Simulation summary

formula & case & theory & remark & result \\
\hline
amorphous SiO$_2$ with 4.1 OH/nm² & tricarbonyl(1,3-cyclohexadiene)ruthenium adsorbed on a full inhibitor layer of acetic acid (bound by AcOH + OH* → C2H3O2* + H2O; 3.4 per nm²), 10 Pa gas pressure, 1.45 nm² cell & transition-state theory on HSE06-D3(BJ)//r2SCAN+rVV10 & not checked against measurements; one patch of a glass that a learned potential made; the slab has a lower form; with estimated vibrations & log10 of the equilibrium site occupancy (fraction of sites) by the intact molecule at 250 °C, neglecting reactions -7.8 \\
clean (0001) facet of Ru & tricarbonyl(trimethylenemethane)ruthenium adsorbed on a full inhibitor layer of acetylacetone (enol) (bound by Hacac → C5H7O2* + ½ H2; 2.5 per nm²), less one molecule per cell,, 10 Pa gas pressure, 1.57 nm² cell & transition-state theory on r2SCAN+rVV10 & not checked against measurements; it binds more strongly between the inhibitors; with estimated vibrations & log10 of the equilibrium site occupancy (fraction of sites) by the intact molecule at 250 °C, neglecting reactions -6.8 \\
amorphous Si$_3$N$_4$ surface with 4.3 NH$_2$ nm⁻² and 4.3 NH nm⁻² & bis(ethylcyclopentadienyl)ruthenium adsorbed on a full inhibitor layer of acetylacetone (enol) (bound by Hacac + NH2* → C5H7O2* + NH3; 3.4 per nm²), less one molecule per cell,, 10 Pa gas pressure, 1.16 nm² cell & transition-state theory on HSE06-D3(BJ)//r2SCAN+rVV10 & not checked against measurements; one patch of a glass that a learned potential made; the slab has a lower form; with estimated vibrations & log10 of the equilibrium site occupancy (fraction of sites) by the intact molecule at 250 °C, neglecting reactions -7.0 \\
clean a-HfO$_2$ surface & MoO2Cl2 adsorbed on a full inhibitor layer of (dimethylamino)trimethylsilane (bound by SiMe3(NMe2) → SiC3H9* + C2H6N*; 0.8 per nm²), 10 Pa gas pressure, 1.19 nm² cell & transition-state theory on rev-vdW-DF2//r2SCAN+rVV10 & not checked against measurements; one patch of a glass that a learned potential made; with estimated vibrations & log10 of the equilibrium site occupancy (fraction of sites) by the intact molecule at 400 °C, neglecting reactions -4.5 \\
clean (110) facet of Mo & MoCl5 adsorbed on a full inhibitor layer of butylphosphonic acid (bound by BuPO3H2 → PC4H10O3* + ½ H2; 5.9 per nm²), 10 Pa gas pressure, 1.54 nm² cell & transition-state theory on r2SCAN+rVV10 & not checked against measurements; each molecule is taken to wait as the bound ion; the adsorbed precursor is ionized, so this holds only at about one per cell; with estimated vibrations & log10 of the equilibrium site occupancy (fraction of sites) by the intact molecule at 400 °C, neglecting reactions -1.5 \\
clean (111) facet of Cu & tetrakis(ethylmethylamido)hafnium adsorbed on a full inhibitor layer of butylphosphonic acid (bound by BuPO3H2 → PC4H10O3* + ½ H2; 5.4 per nm²), less one molecule per cell,, 10 Pa gas pressure, 1.48 nm² cell & transition-state theory on rev-vdW-DF2//r2SCAN+rVV10 & not checked against measurements; the reference layer relaxed to a lower form; with estimated vibrations & log10 of the equilibrium site occupancy (fraction of sites) by the intact molecule at 250 °C, neglecting reactions -12.2 \\
bare TiN(100) & tricarbonyl(2,3-dimethylbutadiene)ruthenium adsorbed on a full inhibitor layer of butanal (bound by butanal → C4H7O* + ½ H2; 5.6 per nm²), 1.78 nm² cell, gas at 10 Pa & transition-state theory on r2SCAN+rVV10 & not checked against measurements; with estimated vibrations & log10 of the equilibrium site occupancy (fraction of sites) by the intact molecule at 250 °C, neglecting reactions -9.5 \\
bare W(110) & H2 adsorbed on a full inhibitor layer of butanethiol (bound by BuSH → C4H9* + S* + ½ H2; 2.7 per nm²), 1.48 nm² cell, gas at 10 Pa & transition-state theory on optB88-vdW//r2SCAN+rVV10 & r2SCAN+rVV10 missed its lab check on layers' densities and losses & log10 of the equilibrium site occupancy (fraction of sites) by the intact molecule at 250 °C, neglecting reactions -6.7 \\
amorphous Al$_2$O$_3$ with 7.2 OH/nm² & MoCl5 adsorbed on a full inhibitor layer of CF3C2H4SH (bound by CF3C2H4SH + OH* → C3H4SF3* + H2O; 2.7 per nm²), 10 Pa gas pressure, 1.11 nm² cell & transition-state theory on rev-vdW-DF2//r2SCAN+rVV10 & not checked against measurements; one patch of a glass that a learned potential made; the slab has a lower form; with estimated vibrations & log10 of the equilibrium site occupancy (fraction of sites) by the intact molecule at 400 °C, neglecting reactions -3.5 \\